According to r²SCAN + Landauer transport, carbon as an interstitial impurity at the asymmetric 35.4° Σ27 boundary (1 -4 1)∥(-11 -4 5) of bcc molybdenum (MLFF-screened site, rank 2 out of 67 counting from the most stable, areal solute concentration 0.79 atoms/nm²) (remark: this method missed its lab check on pure metals' clean boundaries; the solute changed the boundary's structure) has an additional specific resistance due to the solute of 0.062 fΩ m², a RA of 1.01 fΩ m², a R̄ (incident from (1 -4 1) grain) of 55.4 %, a R̄ (incident from (-11 -4 5) grain) of 54.8 % and a G/A (Landauer) of 0.5474 ×10¹⁵ S/m².
According to r²SCAN + Landauer transport, Cu substituting for Al at the Σ3 (111)[1-10] symmetric tilt grain boundary in CsCl-type RuAl (1.62 solute atoms/nm²) (remark: this method missed its lab check on pure metals' clean boundaries; may not be converged) has an additional specific resistance due to the solute of -0.12 fΩ m², a RA of 1.39 fΩ m², an average probability of electron reflection of 65.8 % and a G/A (Landauer) of 0.4747 ×10¹⁵ S/m².
At the LAK + Landauer transport level, O at the asymmetric 35.4° grain boundary (1 -4 1)/(-11 -4 5) (Σ27) in fcc Cu (lowest-energy structure located, 4.92 solutes per nm²) (remark: the same calculation in r2SCAN missed its lab check on pure metals' clean boundaries; the solute changed the boundary's structure; a lower structure may exist) shows an additional specific resistance due to the solute of 0.593 fΩ m², a RA of 0.764 fΩ m², an average probability of electron reflection of 46.3 % and a G/A (Landauer) of 0.6060 ×10¹⁵ S/m².
At the r²SCAN + Landauer transport level, C interstitial at the asymmetric 70° (10 -6 -4 1)/(8 -6 -2 -9) grain boundary in hcp Ru (MLFF-screened site, rank 69 out of 94 counting from the most stable, areal solute concentration 0.99 atoms/nm²) (remark: this method missed its lab check on pure metals' clean boundaries) shows an additional specific resistance due to the solute of 0.030 fΩ m², a RA of 0.790 fΩ m², a R̄ (incident from (10 -6 -4 1) grain) of 52.6 %, a R̄ (incident from (8 -6 -2 -9) grain) of 58.3 % and a G/A (Landauer) of 0.7024 ×10¹⁵ S/m².